{"formula": "BaTi(PO₄)₂", "sg": "C2/m", "xc": "HSE06", "calculated electronic band gap [eV]": 4.51, "experiment": "BaTi(PO4)2 (phase not stated): band gap 3.8 eV (298 K)"}